| Compound | Symmetry | Method | Formation enthalpy [eV atom⁻¹] | experiment |
|---|---|---|---|---|
| 3R-NbS2 | R3m | r2SCAN+D4 | -1.2 | NbS2 (phase not stated): formation enthalpy -1.23 eV/atom (298.15 K) |
| CdAl₂SiN₄ | Cmc2₁ | hybrid DFT (HSE06) | -1.0 | - |
| Ag | C2/m | r2SCAN+rVV10 | 0.1 | - |
| Ca₄TeO₇ | P2₁ | hybrid DFT (HSE06) | -2.5 | - |
| TiVMoN3 | P-6 | DFT (r2SCAN) | -1.2 | - |
| Li₃SnF₆ | R3̄ | r2SCAN+rVV10 | -2.9 | - |
| NaTi2O2N | P-3m1 | DFT (r2SCAN) | -2.5 | - |
| Cu₅Hg₄Si | Cmmm | DFT (r2SCAN) | 0.1 | - |